Cu2Yb3O4Br2 (I4/mmm) by r²SCAN+rVV10 -> spin contribution to the total magnetic moment with SOC 0.75 μB per formula unit
Pd8MgTe2 (P-1) by r2SCAN -> ΔEf -0.35 eV/atom
K6I5Br (C2/m) by r²SCAN+rVV10 -> shortest K–Br bond length 3.35 Å, shortest K–I bond length 3.46 Å
In4AgMg2Ca (R-3m) by r2SCAN -> mean atomic volume 23.9 Å³/atom
In4Ni3 (C2/m) by r2SCAN -> interband part of Im ε(ω) at a photon energy of 3 eV 17, interband part of Im ε(ω) at a photon energy of 5 eV 6.2
PaCrCd4O8 (R3m) by r²SCAN+U -> splitting between the top valence band and the next same-spin band 0.00 eV
Ta2InS4 (Imm2) by r2SCAN -> ΔEf -1.11 eV/atom
MgMn4Ta4Nb4O24 (P1) by r²SCAN+U -> splitting between the top valence band and the next same-spin band 0.10 eV
RuNiBi2O8 (Cmmm) by r²SCAN+U shifted to the HSE06 gap -> theoretical absorption threshold measured from the band-gap energy 0.30 eV, photon energy at which the direct absorption coefficient reaches 10 μm⁻¹ 1.43 eV, α at 589 nm (direct transitions only) 40 per μm, η_max of an ideal 0.5 μm thick solar cell (direct transitions only) 22.5 %
In3Co (Pnma) by r2SCAN -> number of 3d electrons per cobalt atom in filled states 8.0, EF-referenced center of mass of the occupied Co 3d partial DOS -1.60 eV, number of 5s electrons per indium atom in filled states 1.1, EF-referenced center of mass of the occupied In 5s partial DOS -5.47 eV, number of 5p electrons per indium atom in filled states 2.0, EF-referenced center of mass of the occupied In 5p partial DOS -3.74 eV
BaGa2Sn (Pnma) by r2SCAN -> smallest gallium–gallium separation d_min 2.55 Å, shortest Ga–Sn bond length 2.85 Å, shortest Ba–Ga bond length 3.44 Å
Ti3AsTe3 (P63/m) by r²SCAN+rVV10 -> average QTAIM charge of Ti 1.40 e, average QTAIM charge of As -1.46 e, average QTAIM charge of Te -0.92 e
Al2Fe7Sc3 (R-3m) by r2SCAN -> principal EFG component Vzz at the Al site -2.92 ×10²¹ V/m², EFG asymmetry (Al) 0.00, abs(CQ) for Al 10.4 MHz, position of the highest-frequency peak in the aluminum NQR spectrum 3.11 MHz
chromium metaphosphate (CrP3O9) (Cc) by r²SCAN+U -> electron effective mass mn* (density of states) 8.1 m_e, effective conduction band density of states (300 K) 5.8e+20 per cm³, energy offset of the next same-spin conduction band 0.00 eV, energy of the opposite-spin conduction band minimum above the CBM 0.85 eV, hole effective mass mp* 5.9 m_e, hole density-of-states effective mass 4.3 m_e
rock-salt CdS (Fm-3m) by HSE06 -> theoretical min. direct gap 2.78 eV, theoretical band gap with SOC 1.22 eV [measured: CdS (greenockite, P63mc): band gap = 2.4 eV; CdS (wurtzite, P63mc): band gap = 2.41 eV (direct)]
LuRu3O9 (P21/m) by r2SCAN -> modulus of rigidity (G) 97.4 GPa, Young modulus 244 GPa, Poisson's ratio (μ) 0.25, volumetric mass density 7.04 g/cm³, B 162 GPa, universal anisotropy index (5G_V/GR + KV/KR − 6) 0.87
Na2NpO2Cl4 (C2/m) by r2SCAN -> Np-site μ_spin magnitude (incl. SOC) 0.73 Bohr magnetons, spin contribution to the total magnetic moment with SOC 0.92 μB per formula unit
Rh5MoZr6 (Cmmm) by r2SCAN -> plasma energy 4.16 eV, root mean square (RMS) electron velocity on the Fermi surface 4.23 ×10⁵ m/s, ρλ 12.8 ×10⁻¹⁶ Ω m², lowest plasma frequency ωp 4.03 eV, Drude plasma energy (maximum over directions) 4.42 eV, ρλ product along the best axis 11.1 ×10⁻¹⁶ Ω m²
Zn5IrRh2 (I4/mmm) by r2SCAN -> volume-normalized absorption cross section of a small nanosphere in water (400–700 nm) 19 μm²/μm³, volume-normalized absorption cross section of a small nanosphere in water (700–1350 nm) 5.2 μm²/μm³
AlYLaGe (Amm2) by r2SCAN -> worst-axis ρ0λ 41.6 ×10⁻¹⁶ Ω m², transport spin polarization 38 %
KTaCl6 (C2/c) by r²SCAN+rVV10 -> ΔEf -1.86 eV/atom
Ni2ScLa (R-3m) by r2SCAN -> interband part of Im ε(ω) at a photon energy of 3 eV 11, interband part of Im ε(ω) at a photon energy of 5 eV 6.5
Zn4Ni2Ti5 (Pbam) by r2SCAN -> average Bader volume per Ti atom 11.3 Å³, average Bader volume per Ni atom 16.4 Å³, average Bader volume per Zn atom 17.7 Å³
Au2SrBa3 (C2/m) by r²SCAN+rVV10 -> modulus of rigidity (G) 6.2 GPa, Young modulus 16.2 GPa, Poisson's ratio (μ) 0.30, volumetric mass density 5.36 g/cm³, B 13.2 GPa, universal anisotropy index (5G_V/GR + KV/KR − 6) 0.32